Computed values

crystal	system	functional	remark	result
Zn adlayer on the W(110) surface	supercell area of 1.14 nm²	rev-vdW-DF2	not checked against measurements; at best metastable in rev-vdW-DF2; lies above a mixture of thinner and denser layers in rev-vdW-DF2	coverage-averaged adsorption energy at 14.9/nm², per adsorbate, negative when stable -1.67 eV
silanol-terminated SiO2 (α-cristobalite, (101) face) with 4.9 single ≡Si–OH sites per nm²	Hf atom (in Cl3H3HfO4Ta; bonded to 2 O and 3 Cl, and to O of the surface) of the adsorbed product of the step Ta-O-H* + HfCl4 → Ta-O-HfCl3* + HCl (earlier: TaCl5 binds at O-H and loses Cl as HCl, then H2O replaces the grafted group's Cl with OH, releasing HCl (four times)), coverage = 0.61/nm2	r2SCAN+rVV10	the product may have lower forms	smallest bond length d(Hf–O) 2.00 angstrom; distance from Hf to its farthest bonded O neighbor 2.15 angstrom; smallest bond length d(Hf–Cl) 2.32 angstrom; distance from Hf to its farthest bonded Cl neighbor 2.42 angstrom; hafnium–oxygen bond distance to the surface 2.61 angstrom; height above the topmost non-hydrogen atom of the adsorbate-free surface 2.3 angstrom
bare, unpassivated amorphous InGaZnO4	surface Ga atom (bonded to 3 O, and to F of the adsorbate; 1.8 Å below the adsorbate-free surface's top heavy atom) beside reacted XeF2 (split into Xe (on Zn) and 2 × F (on Ga)), coverage = 0.86/nm2	HSE06 ΔSCF on r2SCAN+rVV10 geometries	its lab check passed, but had no case like this; one small patch, and a learned potential made the glass; other products may be lower	XPS chemical shift of Ga 2p3/2 from the substrate component 0.53 eV
F-atom loss on electron ionization of gaseous AlHF2 (products: AlHF⁺ + F + 2 e⁻)	-	B2GP-PLYP-D3(BJ)//ωB97X-D3(BJ)	not checked against measurements	thermodynamic energy threshold E_thr at 0 K 14.46 eV